{"compound": "NaCl", "system": "under biaxial strain of +2.4% in the (110) plane", "method": "WC", "elastic strain energy [meV atom⁻¹]": 3.161, "half-trace of the in-plane stress tensor (compression negative) [GPa]": 1.088}
{"compound": "GeSi₂", "space_group": "I4₁/amd, tetragonal", "system": "under uniaxial strain of +2% in the [100] direction, other dimensions fixed", "method": "GFN1-xTB (tight binding)", "elastic strain energy [meV atom⁻¹]": 3.823, "uniaxial stress (tension positive) [GPa]": 2.601}
{"compound": "Hg5Se4Te", "space_group": "R3m", "system": "-1.2% uniaxial strain along [0001]", "method": "LDA", "elastic strain energy [meV atom⁻¹]": 0.634, "uniaxial stress (tension positive) [GPa]": -0.566}
{"compound": "Pd2CuSn4", "space_group": "R-3m", "system": "+1.6% biaxial strain in the (10-10) plane, other dimensions held", "method": "MACE-MPA-0 (machine-learned potential)", "elastic strain energy [meV atom⁻¹]": 5.003, "half-trace of the in-plane stress tensor (compression negative) [GPa]": 2.222}
{"compound": "SrAl4O7", "space_group": "C2/c", "system": "+2% biaxial strain in the (001) plane", "method": "GGA-PBEsol", "elastic strain energy [meV atom⁻¹]": 6.079, "half-trace of the in-plane stress tensor (compression negative) [GPa]": 3.612}
{"compound": "TiGeSi₂O₈", "space_group": "Immm, orthorhombic", "system": "under biaxial strain of -1.6% in the (001) plane", "method": "optB88-vdW", "elastic strain energy [meV atom⁻¹]": 11.09, "half-trace of the in-plane stress tensor (compression negative) [GPa]": -12.56}
{"compound": "HfSnS₄", "space_group": "P-3m1, trigonal", "system": "+1.5% biaxial strain parallel to (0001), zero out-of-plane strain", "method": "rev-vdW-DF2", "elastic strain energy [meV atom⁻¹]": 4.873, "half-trace of the in-plane stress tensor (compression negative) [GPa]": 2.262}
{"compound": "SrMg₂P₂", "space_group": "P-3m1, trigonal", "system": "under uniaxial strain of +2.4% in the [0001] direction, other dimensions fixed", "method": "PET-MAD-S 1.6+D3(BJ) (machine-learned potential)", "elastic strain energy [meV atom⁻¹]": 4.186, "uniaxial stress (tension positive) [GPa]": 2.388}
{"compound": "CsLiGeF₆", "space_group": "P312, trigonal", "system": "under biaxial strain of -3% in the (0001) plane", "method": "optB88-vdW", "elastic strain energy [meV atom⁻¹]": 5.498, "half-trace of the in-plane stress tensor (compression negative) [GPa]": -1.787}
{"compound": "TiAlO₃", "space_group": "R-3, rhombohedral", "system": "under biaxial strain of -0.5% in the (0001) plane", "method": "MACE-MPA-0 (machine-learned potential)", "elastic strain energy [meV atom⁻¹]": 0.610, "half-trace of the in-plane stress tensor (compression negative) [GPa]": -2.035}
{"compound": "VPtGe", "space_group": "P21/m", "system": "+4.5% biaxial strain in the (100) plane", "method": "PET-OMat-S (machine-learned potential)", "elastic strain energy [meV atom⁻¹]": 34.02, "half-trace of the in-plane stress tensor (compression negative) [GPa]": 7.151}
{"compound": "GaAl₂N₃", "space_group": "P6₃mc, hexagonal", "system": "under biaxial strain of -0.5% in the (0001) plane", "method": "GGA-PBEsol", "elastic strain energy [meV atom⁻¹]": 0.808, "half-trace of the in-plane stress tensor (compression negative) [GPa]": -2.289}
{"compound": "RbTlIn₂Cl₄", "space_group": "P2/m, monoclinic", "system": "+3.6% biaxial strain parallel to (010), zero out-of-plane strain", "method": "PET-OMAD-S (machine-learned potential)", "elastic strain energy [meV atom⁻¹]": 11.22, "half-trace of the in-plane stress tensor (compression negative) [GPa]": 1.395}
{"compound": "wurtzite ZnS", "space_group": "P63mc", "system": "+2% biaxial strain in the (10-10) plane, other dimensions held", "method": "Stillinger-Weber (force field)", "elastic strain energy [meV atom⁻¹]": 7.589, "half-trace of the in-plane stress tensor (compression negative) [GPa]": 2.942}
{"compound": "Mg₂SnPbS₂Se₂", "space_group": "Cm, monoclinic", "system": "[001] axis strained uniaxially by +2%", "method": "r²SCAN+rVV10+SOC", "elastic strain energy [meV atom⁻¹]": 1.629, "uniaxial stress (tension positive) [GPa]": 1.136}
{"compound": "1T-PtS₂", "system": "under biaxial strain of +3% in the (10-10) plane", "method": "SCAN+rVV10", "elastic strain energy [meV atom⁻¹]": 13.62, "half-trace of the in-plane stress tensor (compression negative) [GPa]": 3.346}
{"compound": "B₅PAsSb₃", "space_group": "R3m, rhombohedral", "system": "under biaxial strain of +1.5% in the (10-10) plane", "method": "GGA-PBEsol", "elastic strain energy [meV atom⁻¹]": 6.293, "half-trace of the in-plane stress tensor (compression negative) [GPa]": 4.177}
{"compound": "Ga₃AlPAs₃", "space_group": "P3m1, trigonal", "system": "under biaxial strain of -1% in the (0001) plane", "method": "r²SCAN", "elastic strain energy [meV atom⁻¹]": 2.594, "half-trace of the in-plane stress tensor (compression negative) [GPa]": -1.911}
{"compound": "ordered Mg₀.₅Cd₀.₅O", "space_group": "R-3m, rhombohedral", "system": "+2% biaxial strain parallel to (0001), zero out-of-plane strain", "method": "rev-vdW-DF2", "elastic strain energy [meV atom⁻¹]": 8.530, "half-trace of the in-plane stress tensor (compression negative) [GPa]": 6.044}
{"compound": "InGa₃Te₃Se", "space_group": "P3m1, trigonal", "system": "under biaxial strain of +1.5% in the (0001) plane", "method": "rVV10", "elastic strain energy [meV atom⁻¹]": 2.889, "half-trace of the in-plane stress tensor (compression negative) [GPa]": 0.998}
{"compound": "ordered HgS₀.₅Te₀.₅", "space_group": "P-4m2, tetragonal", "system": "under biaxial strain of +1% in the (001) plane", "method": "Stillinger-Weber (force field)", "elastic strain energy [meV atom⁻¹]": 0.904, "half-trace of the in-plane stress tensor (compression negative) [GPa]": 0.501}
{"compound": "K2NiF4-type Ca2SiO4", "space_group": "I4/mmm", "system": "+2% biaxial strain in the (100) plane", "method": "r²SCAN+D4", "elastic strain energy [meV atom⁻¹]": 8.631, "half-trace of the in-plane stress tensor (compression negative) [GPa]": 6.354}
{"compound": "2H-WS2", "space_group": "P63/mmc", "system": "+3% uniaxial strain along [11-20]", "method": "optB88-vdW", "elastic strain energy [meV atom⁻¹]": 10.51, "uniaxial stress (tension positive) [GPa]": 5.919}
{"compound": "ScAlCO", "space_group": "P63mc", "system": "-1.6% uniaxial strain along [1-100]", "method": "r²SCAN", "elastic strain energy [meV atom⁻¹]": 3.214, "uniaxial stress (tension positive) [GPa]": -5.359}
{"compound": "HfAg₅", "space_group": "P4/mmm, tetragonal", "system": "+2% biaxial strain parallel to (001), zero out-of-plane strain", "method": "MACE-MPA-0 (machine-learned potential)", "elastic strain energy [meV atom⁻¹]": 7.432, "half-trace of the in-plane stress tensor (compression negative) [GPa]": 3.019}
{"compound": "MgCdSSe", "space_group": "P3m1, trigonal", "system": "-1.5% biaxial strain parallel to (0001), zero out-of-plane strain", "method": "LDA", "elastic strain energy [meV atom⁻¹]": 4.866, "half-trace of the in-plane stress tensor (compression negative) [GPa]": -2.108}
{"compound": "B₂Al₄P₅As", "space_group": "P3m1, trigonal", "system": "+1.5% biaxial strain parallel to (0001), zero out-of-plane strain", "method": "CHGNet 0.3.0 (machine-learned potential)", "elastic strain energy [meV atom⁻¹]": 3.245, "half-trace of the in-plane stress tensor (compression negative) [GPa]": 1.940}
{"compound": "MgCu₂HfTe₄", "space_group": "I-42m, tetragonal", "system": "under biaxial strain of -2% in the (001) plane", "method": "PET-OMAD-S (machine-learned potential)", "elastic strain energy [meV atom⁻¹]": 3.141, "half-trace of the in-plane stress tensor (compression negative) [GPa]": -0.879}
{"compound": "ordered Mg₀.₂₅Cd₀.₇₅S", "space_group": "P-43m, cubic", "system": "under biaxial strain of -1.6% in the (001) plane", "method": "PET-OMat-S (machine-learned potential)", "elastic strain energy [meV atom⁻¹]": 2.161, "half-trace of the in-plane stress tensor (compression negative) [GPa]": -0.851}
{"compound": "CdSbO₂F", "space_group": "P2₁/m, monoclinic", "system": "under biaxial strain of +0.5% in the (100) plane", "method": "r²SCAN+D3(BJ)", "elastic strain energy [meV atom⁻¹]": 0.332, "half-trace of the in-plane stress tensor (compression negative) [GPa]": 0.701}
{"compound": "CuF₃", "space_group": "P6₃22, hexagonal", "system": "under biaxial strain of -3% in the (10-10) plane", "method": "GAM", "elastic strain energy [meV atom⁻¹]": 8.618, "half-trace of the in-plane stress tensor (compression negative) [GPa]": -3.767}
{"compound": "cubic TaC", "system": "under biaxial strain of +1.6% in the (110) plane", "method": "N12", "remark": "doubtful", "elastic strain energy [meV atom⁻¹]": 11.38}